Simulation summary

loss of one H atom from adsorbed CH3C(C)CH2 to the Ru(10-15) surface, leaving CH3C(C)CH* and H* | RPBE//rev-vdW-DF2 | activation energy from the adsorbed reactant: 0.27 eV